Calculated properties

isolated osmium adatom at an A step on Os(0001) | r2SCAN+rVV10 | minimum Os distance at the step's foot 2.48 angstrom | Bader charge at the foot of the step -0.11 e | magnitude of the Hirshfeld spin moment at the step's foot 0.01 μ_B